PBEsol on HSE06 geometries gives a complex of a nitrogen-for-oxygen substitution and a carbon-for-oxygen substitution in monoclinic zirconia (charge +2, spin 1/2, on the O site with 3 Zr at a mean 2.09 Å and the O site with 3 Zr at a mean 2.09 Å, about C1 symmetry, nucleus: Zr with 6 O at 2.04 to 2.29 Å and 1 C at 2.41 Å, 2.41 Å from the atom with the most spin) (remark: hardly checked against measurements for such a metal; the orbital term is left out, and may be large; the isotropic part lacks core polarization) a ⁹¹Zr dipolar hyperfine term T (A∥ = a$_{iso}$ + 2T) of -5.02 MHz.